Si with 1×10¹⁶ cm⁻³ Ga at +0.35% strain | VASP (PBEsol) | dopant binding energy E_B 42.4 meV | rms radius r_rms 2.56 nm